Simulation summary

When an oxygen vacancy neighboring a titanium atom occupying a magnesium lattice site in MgO (charge -1, spin 3/2, about C4v symmetry, nucleus: Mg with 5 O at 2.12 to 2.13 Å, 3.92 Å from the atom with the most spin) is calculated with DFT-HSE06, the CQ(²⁵Mg) is 0.46 MHz, the Voronoi atomic spin population ρ is -0.045 electrons, the s-orbital spin population in the atom's PAW sphere is -0.007 electrons, the PAW-sphere p spin population of the atom is -0.005 electrons and the d-projected spin magnetization within the atom's PAW sphere is -0.001 electrons.